formula, system, theory, remark, "Hf 4f7/2 binding energy (referenced to the vacuum level of the adsorbate-free surface, calibrated to one measured line) [eV]"
"hydroxylated monoclinic HfO2(-111), with 2.3 terminal OH, 2.3 bridging OH and 2.3 H2O per nm²", "surface Hf atom (bonded to 6 O; 2.3 Å below the adsorbate-free surface's top heavy atom) beside intact adsorbed hexafluoroacetylacetone (enol), coverage 0.76 per nm²", r²SCAN ΔSCF on r²SCAN+rVV10 geometries, "its lab check passed, but had no case like this; its calibration, in a metal, may not carry over; at best metastable, as a reacted form is lower; a bond of the surface opens; less sure for a transition metal in a compound", 20.93